Computed values

According to r²SCAN, SrSi$_{2}$ [P$\bar{3}$m1, trigonal] has a phonon-limited basal-plane resistivity at room temperature of 22.05 μΩ-cm, a phonon-limited resistivity along the c axis at room temperature of 35.27 μΩ-cm, an electron-phonon coupling strength λ of 0.204 and an electron mean free path at room temperature of 17.45 nm. At the r²SCAN level, TiPdPtGa [F$\bar{4}$3m, cubic] (on the lattice of TiPdNiGa) shows an average distance from each atom to its closest neighbor of 2.614 Å and a mean bond length between the Pt site and its 8 nearest neighbours of 2.614 Å.